Simulation summary

SnWO5 (Pm), +0.8% biaxial strain in the (001) plane by DFT (PBEsol) (remark: doubtful) → electron effective mass 0.57 m_e
NbAgS3 (R3c, rhombohedral), +3.6% strain along [1-100], no Poisson relaxation by DFT (PBEsol) (remark: doubtful: the gap is so narrow that the bands may be inverted) → electron effective mass 0.57 m_e
K2MnS2 (Ibam) by DFT-LDA → electron effective mass 3.75 m_e
Sc2BeP2S (P-6m2, hexagonal), under 3 GPa pressure by r2SCAN meta-GGA → electron effective mass 0.59 m_e
proustite Ag3AsS3, under uniaxial strain of +1.5% in the [0001] direction by DFT-LDA → electron effective mass 0.45 m_e
FeLa3O6 (P3m1, trigonal) by r2SCAN meta-GGA → electron effective mass 6.71 m_e
In2GaAlN4 (Pm), +2% uniaxial strain along [010] by r2SCAN meta-GGA → electron effective mass 0.13 m_e
BiYO4 (I4_1/amd, tetragonal) by r2SCAN meta-GGA → electron effective mass 0.27 m_e
ordered AlTe0.5Se0.5 (R3m, rhombohedral) by PBE+D3(BJ) (remark: doubtful) → electron effective mass 0.40 m_e
cubic perovskite AlLaO3, +1.6% equibiaxial strain in (001), other strain components zero by DFT-LDA → electron effective mass 0.51 m_e
SnGeSSe (Pm), -2% biaxial strain in the (001) plane by rev-vdW-DF2 → electron effective mass 0.24 m_e
Hf5SiN8 (R-3m, rhombohedral), under 15 GPa pressure by DFT (PBEsol) → electron effective mass 0.30 m_e